First-principles data

Task: estimate the a mean-field microkinetic model on r²SCAN+rVV10//rev-vdW-DF2 (worse than guessing on published processes) result for thermal ALD of Ni2Si on Ni-terminated δ-Ni2Si(100) (axes b < a < c) from NiCp2, then Si2H6 (doses: 10 Pa for 2 s then 100 Pa for 10 s, with 5 s purges) (remark: this model missed its lab check; the model has no sink for the precursor's carbon, so any that stays limits growth; saturation is unsure, as dense layers rebuild the surface; no growth of Ni2Si, with solid SiC favoured; that may be false, as this functional puts deposition too far uphill).
Answer: net Ni growth per cycle at 100 °C 0.00 atoms/nm², net Si growth per cycle at 100 °C 0.00 atoms/nm², net Ni growth per cycle at 300 °C 0.00 atoms/nm² and net Si growth per cycle at 300 °C 0.00 atoms/nm²

Q: What does a mean-field microkinetic model on RPBE//rev-vdW-DF2 (worse than guessing on published processes) give for thermal ALD of NiSi2 on Si-terminated NiSi2(111) from Ni(dmap)2, then SiHCl3, then H2 (doses: 10 Pa for 2 s then 100 Pa for 10 s then 100 Pa for 10 s, with 5 s purges, dmap: 1-dimethylamino-2-propoxide) (remark: this model missed its lab check; growth from the precursor alone may be false; the model has no sink for the precursor's carbon, so any that stays limits growth; some by-products' volatility is assumed; saturation is unsure, as dense layers rebuild the surface; no growth of NiSi2; that may be false, as this functional puts deposition too far uphill)?
A: The net Ni growth per cycle at 100 °C is 0.00 atoms/nm², the net Si growth per cycle at 100 °C is 0.00 atoms/nm², the net Ni growth per cycle at 200 °C is 0.00 atoms/nm², the net Si growth per cycle at 200 °C is 0.00 atoms/nm², the net Ni growth per cycle at 300 °C is 0.00 atoms/nm² and the net Si growth per cycle at 300 °C is 0.00 atoms/nm².